Simulation summary

SiO* dissociation to O* and Si* on the Al-terminated Al3Ti(110) surface by RPBE//rev-vdW-DF2 (remark: no saddle, as the path falls straight to the products; the top lies below the separated reactants or products) -> ΔE_max of the proposed path vs. adsorbed reactant -0.12 eV, E_max of the proposed path vs. gas-phase reactant -2.00 eV
HfZrO4 [Pc], C on O's site, polar orthorhombic phase, Hf and Zr in alternate (001) planes, charge +2, on the O site with 2 Hf at 2.12 to 2.24 Å and 2 Zr at 2.15 to 2.26 Å, atom: C with 2 O at 1.48 to 1.50 Å, 1 Hf at 2.18 Å and 2 Zr at 2.22 to 2.81 Å, part of the defect by PBEsol ΔSCF on r²SCAN geometries (remark: such values missed their lab check) -> C 1s BE shift referenced to the carbon-on-oxygen defect with charge -2 4.96 eV
amorphous SiO2 with 4.1 OH per nm², band of the bend of OH bonded to Hf and Si (mixed with the Si-O stretch of O bonded to Hf and Si; the higher in wavenumber of 2 such; one mode per cell) at the reacting site before the step O-H* + (O)2HfCl2* → (O)3HfCl* + HCl (earlier: HfCl4 binds at O-H and loses Cl as HCl, then the grafted group loses Cl as HCl to another O-H), 1.5 nm² cell by r²SCAN+rVV10 (remark: not checked against measurements; one small patch, and a learned potential made the glass) -> I_IR per cell (E ⊥ surface) 80 km/mol
Al2O3/Al0.25Ga0.75N(0001) interface with a nearby oxygen vacancy, 1.1 Å into the amorphous Al2O3 from interface 2, the N face, (000-1), of Al0.25Ga0.75N against Al2O3 by HSE06 hybrid DFT (remark: one site in one model; a metastable level; a nearby site is lower; a lower state of another sort isn't counted; the defect moves or rebonds away from this site; a lower structure may be missing; this method missed its lab check) -> (+2/+1) charge transition level above the VBM of Al0.25Ga0.75N 1.93 eV
reaction Ru(EtCp)2* → Ru(cyclo[C(CH2CH2)CHCHCHCH])(EtCp)* + H* on Ru(10-11) by rev-vdW-DF2 (remark: this method puts whole depositions too far uphill) -> reaction energy for separately adsorbed reactants and products -2.55 eV
gas-phase ion-pair formation e⁻ + As(iPr)Cl2 → As(iPr)Cl⁺ + Cl⁻ + e⁻ by r²SCAN-D4//ωB97X-D3(BJ) (remark: not checked against measurements) -> 0 K thermochemical limit for the reaction 7.68 eV
α-AlF3(01-12) + 1 AlF3, added Al atom (originally bonded to 5 F) carrying 2 CH3 (the surface has 2 F fewer), 1.92 nm² cell by r²SCAN+rVV10 -> atoms-in-molecules (AIM) Bader charge of Al 2.46 e, total Bader charge of the ligands -1.51 e, outward shift of the Al atom 0.71 Å, shortest Al–surface bond length 1.81 Å, number of bonds still linking the Al atom to the surface 2
reaction of adsorbed NH3 with adsorbed O to give adsorbed NH2 and adsorbed OH on Mo(110) pre-covered with 8.0 O atoms per nm², 1.12 nm² cell by harmonic transition-state theory on optB88-vdW//rev-vdW-DF2 (remark: the same calculation in rev-vdW-DF2 missed its lab check on clean surfaces' barriers) -> log10 of the forward rate constant in s⁻¹ at 200 °C, per site at unit coverages 2.2, log10 of the forward rate constant in s⁻¹ at 300 °C, per site at unit coverages 4.0, log10 of the forward rate constant in s⁻¹ at 400 °C, per site at unit coverages 5.3, log10 of the reverse rate constant in s⁻¹ at 300 °C, per site at unit coverages 7.1
reaction CH2C(a) → CHC(a) + H(a) on PtSi(011), Si termination, b < a < c axis convention by harmonic transition-state theory on RPBE//rev-vdW-DF2 (remark: the surface itself rearranges) -> 200 °C forward rate constant, log10(k/s⁻¹) 5.5, 300 °C forward rate constant, log10(k/s⁻¹) 6.9, 400 °C forward rate constant, log10(k/s⁻¹) 7.8
gas-phase reaction Ir(dmp)3 → Ir(dmp)2 + dmp, dmp: 3-dimethylaminopropyl by a collision-limit estimate on ωB97M-V//PBE0-D3(BJ) (remark: not checked against measurements) -> log10(k∞,max/s⁻¹) at 200 °C -9.1, log10(k∞,max/s⁻¹) at 300 °C -3.5, log10(k∞,max/s⁻¹) at 400 °C 0.4
SiBr2Cl* dissociation into SiBr2* and Cl* on the Si-terminated C49-TiSi2(021) surface (a < c < b) by optB88-vdW//rev-vdW-DF2 (remark: the same calculation in rev-vdW-DF2 missed its lab check; the saddle has no imaginary mode on a rigid slab; the barrier may be too low, as DFT didn't follow the whole path) -> activation energy from the adsorbed reactant 0.42 eV
subsurface interstitial O under the Ni-terminated δ-Ni2Si(100) surface, axes b < a < c, the most weakly bound atom of an adsorbed layer of 9.6 O atoms/nm² (5 per cell), with the others left on the surface, most stable site 2.15 to 4.3 Å deep by BEEF-vdW on rescaled rev-vdW-DF2 geometries (remark: the same calculation in rev-vdW-DF2 missed its lab check on pure metals; reference state: metastable, as a structure with another adatom moved lies lower) -> E_rel with respect to O_ads 1.83 eV
amorphous WO3, OH coverage 4.1 nm⁻² (native WOx model), reaction O-H* + Hf(NMe2)4 → O-Hf(NMe2)3* + HNMe2 (Hf(NMe2)4 = tetrakis(dimethylamido)hafnium) at a full inhibitor layer of acetic acid (bound by AcOH + OH* → C2H3O2* + H2O; 3.4 per nm²), 1.46 nm² cell by HSE06-D3(BJ)//r²SCAN+rVV10 (remark: not checked against measurements; from a constrained structure, not a true saddle; its electronic state is in doubt; may be too low, as electrons probably enter the slab's coarsely sampled conduction band; one patch of a glass that a learned potential made; the true top may be higher) -> ΔE_TS (vs. separated reactants) -0.41 eV, E_a from the adsorbed state 0.91 eV, ΔE_TS = E_TS(with inhibitor) − E_TS(without inhibitor), best site on each surface 0.84 eV
WF4 adsorbed on the Si-terminated (112) surface of tetragonal WSi2 by detailed balance with unit sticking on r²SCAN+rVV10//rev-vdW-DF2 (remark: the same calculation in rev-vdW-DF2 missed its lab check on binding energies; some starts fell apart, so it may be short-lived) -> log₁₀ of the desorption rate coefficient in s⁻¹ at 200 °C -11.7, log₁₀ of the desorption rate coefficient in s⁻¹ at 300 °C -6.7, log₁₀ of the desorption rate coefficient in s⁻¹ at 400 °C -3.3
the Cu vacancy on Al/Cu-terminated D513 Cu2Al3(11-20), ideal cut by RPBE + transition-state theory with r²SCAN vibrations (remark: the same calculation in r2SCAN missed its lab check on pure metals' adatoms; this ideal face wouldn't be stable in equilibrium) -> log10 of the single-defect diffusivity in the [001] direction in cm² s⁻¹ at 300 °C -10.1, log₁₀ δD (surface mass transport, cm³/s, 100 °C, along [001], stoichiometric) -27.5, log₁₀ δD (surface mass transport, cm³/s, 300 °C, along [001], stoichiometric) -21.1, log₁₀ δD (surface mass transport, cm³/s, 400 °C, along [001], stoichiometric) -19.4
H-terminated Si(110) except at the reaction site, reaction SiH3CH3(g) → SiH3* + CH3* (dissociative adsorption) at two bonded surface atoms (bare Si and bare Si), 1.25 nm² cell by transition-state theory on HSE06-D3(BJ)//r²SCAN+rVV10 with a CCSD(T) cluster correction (remark: r2SCAN+rVV10 missed its lab check on barriers) -> log10 of the surface reaction rate constant in s⁻¹, starting from the adsorbed state, at 800 °C 5.7, log10 of the surface reaction rate constant in s⁻¹, starting from the adsorbed state, at 1000 °C 6.7